{"compound": "Hg4ZnSSeTe3", "space_group": "Cm, no. 8", "method": "DFT-PBEsol", "E_form [eV/atom]": -0.22}
{"compound": "ZnLa", "space_group": "Pm-3m, no. 221", "system": "lattice fixed to that of LuZn", "method": "DFT-HSE06", "remark": "without LO-TO splitting", "highest optical phonon frequency at Γ [cm⁻¹]": 170}